DFT results

Ta2W2Se6TeS [Cm]
functional: rVV10
remark: doubtful: the cell and its end members may not have kept one structure
energy of mixing from TaWSe3Te and TaWSe3S in the Pm structure: 0.085 meV/atom